{"formula": "BN", "sg": "F-43m", "case": "Fe migration by the vacancy mechanism, path: the lowest for long-range travel, on B's site, paired with a vacancy of B, charge -3", "xc": "DFT-PBEsol", "remark": "not checked against measurements", "lowest eigenvalue of the saddle-point elastic dipole tensor relative to the orientation-averaged ground state (positive for lattice expansion) [eV]": -6.8, "intermediate principal component of the activation elastic dipole, saddle point minus orientation-averaged ground state (positive if it expands the crystal) [eV]": -3.2, "ΔP_max, largest principal elastic dipole of the transition state after subtracting the orientation-averaged ground-state dipole (positive for dilatation of the crystal) [eV]": 21.9}
{"formula": "H2* → 2 H* on Si-terminated NiSi2(111) at 13.0 Ni nm⁻² precoverage", "case": "slab area 1.15 × 10⁻¹⁴ cm² per cell", "xc": "RPBE//rev-vdW-DF2", "remark": "it binds differently on the clean surface", "change in apparent activation energy relative to the clean surface, both measured from the gas phase [eV]": -0.71}
{"formula": "Si2N2O", "sg": "Cmc21, orthorhombic", "case": "Ge replacing Si, spin state with total moment 1 μB for defect charge -1 and 0 μB for defect charge -2", "xc": "DD-r²SCAN", "remark": "one charge is never the lowest (negative U); it has rearranged away from the named sites; the same atoms are lower as another defect", "(-/2-) charge transition level above the VBM [eV]": 5.92, "(-/2-) charge transition level below the CBM [eV]": 2.12}
{"formula": "gas-phase insertion reaction of GeH2 with SiCl(CH3)3 giving CH3Si(CH3)2GeH2Cl", "xc": "ωB97M-V//ωB97X-D3(BJ)", "enthalpy change of the reaction at 298 K [kJ mol⁻¹]": -124.8, "reaction free energy ΔG at 100 °C and 1 bar [kJ mol⁻¹]": -69.6, "reaction free energy ΔG at 200 °C and 1 bar [kJ mol⁻¹]": -54.1, "reaction free energy ΔG at 300 °C and 1 bar [kJ mol⁻¹]": -38.6, "reaction free energy ΔG at 400 °C and 1 bar [kJ mol⁻¹]": -23.1}
{"formula": "an In dangling bond (backed by two As and one O) near the interface of Al2O3 on In-terminated InAs(001)", "case": "0.7 Å into the InAs from interface 2, the lower cation-terminated (001) face of InAs against Al2O3, total charge 0, reaction: In• + H2O → In-OH + H", "xc": "LC-ωPBE", "remark": "one path at one site in one model; the released atom ends up bonded, not free; an end point may not be fully relaxed; not checked against measurements", "ΔETS vs. DB⁰ + H2O(g) [eV]": 1.68}
{"formula": "w-InN", "case": "Fe interstitial, q = +2, spin state 2S = 4", "xc": "HSE06 (partly with r²SCAN force constants) + T-matrix", "remark": "not checked against measurements; the defect's scattering is probably a little low; a charged defect's resonance can depend on the cell's size; leaves out scattering by the defect's spin or reorientation", "lowest resonant phonon-scattering frequency, sharp or broad, from the scattering phase shifts [THz]": 2.5}
{"formula": "NiAl", "sg": "Pm-3m", "case": "Ru-O pair (Ru on Ni's site and O off-centre on a vacant Ni site), CsCl type structure, 108-site supercell, 3.37 Å apart, on lattice sites 4.05 Å apart, sharing 3 host neighbours, O beside 4 Al and 1 Ni", "xc": "DFT-r2SCAN", "relaxation volume difference ΔΩ_rel (pair minus sum of isolated defects) [Å3]": -0.1, "maximum displacement d_max of the host atoms [Å]": 0.29, "Bader charge on Ru [e]": -3.01, "d_min(Ru-Al) [Å]": 2.51, "displacement of Ru from the ideal lattice site [Å]": 0.01, "Bader charge on O [e]": -1.71}
{"formula": "reaction Ru(dmbd)(CO)3* → Ru(CH3C(CH2)C(CH2)CH2)(CO)3* + H* on Al-terminated RuAl(100) precovered with 4.3 C2H5 per nm²", "case": "1.61 nm² cell, dmbd: 2,3-dimethylbutadiene", "xc": "r²SCAN+rVV10//rev-vdW-DF2", "remark": "the same calculation in rev-vdW-DF2 missed its lab check on clean surfaces' barriers", "forward activation barrier from the adsorbed reactant [eV]": 1.89, "transition-state energy referenced to the vapour-phase reactant [eV]": 1.23}
{"formula": "HfZrO4", "sg": "Pc", "case": "Ti on Hf's site, net spin 0 μB at charge 0 and 1 μB at charge -1", "xc": "HISS + one-dimensional multiphonon theory with HSE06 coupling", "remark": "such values missed their lab check badly, and real capture can be far faster", "electron-capture cross section of the 0 charge state at room temperature, direct multiphonon process [cm²]": 1.7e-18}
{"formula": "P42/nmc tetragonal ZrO2 containing 6.25% tin on the metal sites", "case": "epitaxial constraint: polar phase (111), biaxial strain -2%, orientation of lowest energy for this phase, 1 SQS, Zr30Sn2O64", "xc": "DFT-PBEsol", "remark": "not checked against measurements; the tetragonal cell has distorted in this method", "calculated VBM–CBM gap (counting any defect levels) [eV]": 3.78}
{"formula": "unsupported 6-cation-layer (100) slab cleaved from ferroelectric o-HfO2 (Pca21)", "case": "P ∥ c, bare 1×2 slab cell, 2 Sm-for-Hf substitution(s) and 1 O vacancy per 51 Å², dopants mid-film", "xc": "r²SCAN+rVV10", "remark": "not checked against measurements; the doped film is only metastable", "mean doping-induced bond-vector change in cation layer 1 from the surface, averaged over both faces [Å]": 0.19, "mean doping-induced bond-vector change in cation layer 2 from the surface, averaged over both faces [Å]": 0.24, "mean doping-induced bond-vector change in cation layer 3 from the surface, averaged over both faces [Å]": 0.24}
{"formula": "amorphous Ga-Zn oxide (Ga:Zn = 5:1)", "case": "Ga atom (with a share of the trapped electrons; neighbours O at 1.95, 1.96, 2.00 and 2.05 Å; nearest metal Ga at 2.46 Å; 1.81 Å from the defect) at an O vacancy (charge 0; the missing O was bonded to 3 Ga and 1 Zn; nearest metals Ga at 1.6 Å, Ga at 1.8 Å, Ga at 2.1 Å, Zn at 2.7 Å and Ga at 3.5 Å)", "xc": "LAK on r²SCAN geometries", "remark": "such values missed their lab check; a learned potential made the glass", "⁷¹Ga quadrupole coupling constant (C_Q) [MHz]": 16.6, "electric field gradient asymmetry parameter": 0.48}
{"formula": "diffusion of the interstitial O along the coincidence interface of Pnma NiSi(010) with two sheets of graphene", "case": "graphene strained by 2.4% and 1% to fit a 4:21 surface-cell match at 12.6° rotation", "xc": "rev-vdW-DF2", "remark": "the same calculation in r2SCAN missed its lab check; an idealized interface; some host atoms leave their sites in the lowest form", "defect segregation energy with respect to bulk NiSi (negative = bound) [eV]": -3.28}
{"formula": "alpha-quartz SiO2", "case": "O vacancy defect next to C replacing O, total magnetic moment 1 μB for q = +3 and 0 μB for q = +2, metastable configuration at q = +2", "xc": "DFT-HSE06", "remark": "one charge is never the lowest (negative U); the pair isn't bound at some charges; an unsure charge correction; one vibration describes it poorly; such values missed their lab check", "Huang–Rhys factor on the q = +3 potential energy surface, starting from the q = +2 structure": 58, "effective phonon energy ħΩ in charge state +3, along the +3/+2 configuration coordinate [meV]": 39, "Huang–Rhys factor on the q = +2 potential energy surface, starting from the q = +3 structure": 63, "effective phonon energy ħΩ in charge state +2, along the +3/+2 configuration coordinate [meV]": 28, "full width at half maximum of the emission band at 0 K for electron capture at charge +3 [eV]": 0.53}
{"formula": "CHOH on Cp-precovered Rh(111) (1.9 Cp/nm²)", "case": "slab area 1.57 × 10⁻¹⁴ cm² per cell", "xc": "optB88-vdW//rev-vdW-DF2", "remark": "the same calculation in rev-vdW-DF2 missed its lab check on clean surfaces; the clean surface's cell may differ in width", "shift in adsorption energy vs. the clean surface (positive if weaker) [eV]": 0.01}
{"formula": "the reaction WO2Cl2* → WO2Cl* + Cl* on Si-terminated tetragonal WSi2(112) precovered with 7.2 H per nm²", "case": "1.24 nm² cell", "xc": "RPBE//rev-vdW-DF2", "remark": "the layer rearranges into a higher form than its reference, and a lower one may exist; the saddle has no imaginary mode on a rigid slab", "forward activation barrier from the adsorbed reactant [eV]": 0.50}